Computed values

Calculations on Ba4YRu3O12 (space group Cm) with r²SCAN yield a computed band gap of 0.40 eV.
With r²SCAN, we obtain for CaAu2Si2 (space group I4/mmm) a stiffness matrix element C11 of 170 GPa, a stiffness matrix element C12 of 48.8 GPa, a stiffness matrix element C13 of 82.0 GPa, a stiffness matrix element C33 of 182 GPa, a stiffness matrix element C44 of 47.3 GPa and a stiffness matrix element C66 of 20.5 GPa.
Calculations on Rh5Pt4 (space group I4/mmm) with r²SCAN yield a rigidity modulus of 122 GPa, an E-modulus of 319 GPa, a Poisson ratio (ν) of 0.31, a crystallographic density Dx of 16.6 g/cm³, a bulk modulus B of 279 GPa and a universal anisotropy index (5G_V/GR + KV/KR − 6) of 0.20.
Calculations on ZnGa4Sn (space group C2/m) with r²SCAN yield a minimum Ga–Ga interatomic distance of 2.55 Å, a shortest Zn–Ga bond length of 2.61 Å and a shortest Ga–Sn bond length of 2.89 Å.
Calculations on Pb2Rh2O7 (space group Fd-3m) with r²SCAN yield a me* of 1.90 m₀.
Calculations on Zr2Cu2Sn (space group P4/mbm) with r²SCAN yield a mean Bader charge on zirconium atoms of 1.45 e, a mean Bader charge on copper atoms of -1.10 e and a mean Bader charge on tin atoms of -0.70 e.
With r²SCAN, we obtain for La3NiZn (space group C2/m) a stiffness matrix element C11 of 69.2 GPa, a stiffness matrix element C12 of 33.0 GPa, a stiffness matrix element C13 of 41.1 GPa, a stiffness matrix element C22 of 78.7 GPa, a stiffness matrix element C23 of 28.6 GPa and a stiffness matrix element C33 of 58.6 GPa.
With r²SCAN+rVV10, we obtain for KPbBiCl6 (space group P-31c) an avg. Bader vol. (K) of 21.8 Å³, an avg. Bader vol. (Pb) of 24.5 Å³, an avg. Bader vol. (Bi) of 20.3 Å³ and an avg. Bader vol. (Cl) of 36.3 Å³.
Calculations on MoGa2 (space group Cmcm) with r²SCAN yield an abs. cross section per particle volume (small sphere in water, 400–700 nm) of 7.6 μm²/μm³ and an abs. cross section per particle volume (small sphere in water, 700–1350 nm) of 4.0 μm²/μm³.
With r²SCAN, we obtain for ScFeCo4 (space group F-43m) an unscreened Drude plasma energy of 4.16 eV, an energy of the lowest plasmon mode of 9.70 eV, a plasmonic quality factor −ε1/ε2 at 633 nm of 0.39, a solar absorptance αs (opaque) of 35 %, a luminous transmittance T_lum for a 10 nm thin film of 20 % and an avg. Im ε_inter for λ from 800 to 2500 nm of 51.
Calculations on MnTi2S4 (space group R3m) with r²SCAN yield a Mn-3d N(EF) per eV per Mn atom of 0.060, a Ti-3d N(EF) per eV per Ti atom of 0.80 and a S-3p N(EF) per eV per S atom of 0.038.
With r²SCAN+rVV10, we obtain for C13H9CdN5S5 (space group P-1) a volume per atom of 13.6 A^3/atom.
With r²SCAN, we obtain for Ti4Sb2P (space group Pbam) an optical dielectric constant (real part, 633 nm) of 2.6 and an imaginary permittivity ε″ at 633 nm of 18.
Calculations on K4Co(PO4)2 (space group C2/m) with r²SCAN+U yield a ΔHf of -2.37 eV/atom.
With r²SCAN+U, we obtain for Lu2MnTiO6 (space group P21/c) a total magnetic moment per atom of 0.00 Bohr magnetons per atom.
With r²SCAN, we obtain for TiTaSi (space group Fddd) a Ti-3d N(EF) per eV per Ti atom of 1.12, a Ta-5d N(EF) per eV per Ta atom of 0.65 and a Si-3p N(EF) per eV per Si atom of 0.058.
With r²SCAN+rVV10, we obtain for VSe4Br (space group C2/c) a conduction-band mass along the layers of 1.5 m₀, a density of states effective mass for electrons of 4.9 m₀, an electron effective density of states (Nc) at 300 K of 2.7e+20 cm^-3, an energy separation between the two lowest conduction bands of 1.07 eV, an effective mass (holes) of 1.3 m₀ and an in-plane hole effective mass of 0.99 m₀.
Calculations on ScVO4 (space group Cmcm) with r²SCAN yield a density of states effective mass for electrons of 1.3 m₀, an electron effective density of states (Nc) at 300 K of 3.8e+19 cm^-3, an energy separation between the two lowest conduction bands of 0.36 eV, an effective mass (holes) of 2.4 m₀, a m*_DOS,h of 8.3 m₀ and a valence band effective density of states Nv at 300 K of 6e+20 cm^-3.
With r²SCAN+U+rVV10, we obtain for TlSrMnBr6 (space group P-3) a volume per atom of 32.8 A^3/atom.
With r²SCAN, we obtain for YMg2Zn10 (space group Fmmm) an yttrium 4d occupation number per atom of 3.1, an occupied Y 4d band center relative to the Fermi level of -1.89 eV, a zinc 3d occupation number per atom of 10 and an occupied Zn 3d band center relative to the Fermi level of -7.63 eV.
With r²SCAN, we obtain for YWC2 (space group Pnma) a stiffness matrix element C44 of 120 GPa, a stiffness matrix element C55 of 137 GPa and a stiffness matrix element C66 of 127 GPa.
Calculations on Sc2RuAu (space group P4/mmm) with r²SCAN yield an abs. cross section per particle volume (small sphere in water, 400–700 nm) of 19 μm²/μm³ and an abs. cross section per particle volume (small sphere in water, 700–1350 nm) of 5.3 μm²/μm³.
With r²SCAN+rVV10, we obtain for Y3Te2S2 (space group C2/m) (remark: metallic, and in good metals electrons carry most of the heat) a B/G ratio of 1.82, a compressional wave velocity of 4.43 km/s, a transverse wave speed cT of 2.49 km/s, a mean acoustic wave velocity of 2.77 km/s, a ΘD of 273 K and a κL,min of 0.57 W/m-K.
With r²SCAN+U, we obtain for K5V3F14 (space group Cccm) a band-gap shift per unit pressure of -15.0 meV/GPa, a computed hydrostatic deformation potential of the gap (dE_g/dlnV) of 0.52 eV, a computed slope of the minimum direct gap vs. ln(V/V0) of 0.52 eV, a d ln μ/d ln V of the magnetic moment μ of 0.02 and a bulk modulus B of 34.7 GPa.
With r²SCAN+rVV10, we obtain for As2OS2 (space group P-1) a ΔE_hull of 66 meV/atom, a cohesive energy of the solid of 3.51 eV/atom and a crystallographic density Dx of 3.81 g/cm³.
Calculations on RbCaVBr6 (space group P312) with r²SCAN+U+rVV10 yield a ΔHf of -1.65 eV/atom.
Calculations on Ca2AuAl3 (space group P6_3/mmc) with r²SCAN yield a magnitude of e²qQ/h at the Al site of 3.03 MHz and a highest Al NQR frequency of 0.905 MHz.
With r²SCAN, we obtain for RbRhAs2O7 (space group P-1) a hole effective mass mh* at 9° from [010] of 2.5 m₀, an effective mass of holes at 8° to the ab-plane normal of 7.8 m₀ and a valence-band hole effective mass at an angle of 16° to a of 19 m₀.
With r²SCAN, we obtain for Sr3Ge4 (space group Immm) a worst-axis ρ0λ of 69.8 ×10⁻¹⁶ Ω m².
With r²SCAN, we obtain for the 99Ru Mössbauer resonance in RuPt2 (space group Immm) a Ru isomer shift relative to Ru metal of -0.36 mm/s and a signed quadrupole coupling constant (QCC) of Ru of 0.03 mm/s.
With r²SCAN, we obtain for Na2Ba2B10O17(OH)2 (space group C2) a stiffness matrix element C11 of 180 GPa, a stiffness matrix element C12 of 44.2 GPa, a stiffness matrix element C13 of 53.4 GPa, a stiffness matrix element C22 of 186 GPa, a stiffness matrix element C23 of 41.0 GPa and a stiffness matrix element C33 of 146 GPa.
With r²SCAN+rVV10, we obtain for LiReCl6 (space group C2/m) a total magnetic moment per atom of 0.00 Bohr magnetons per atom.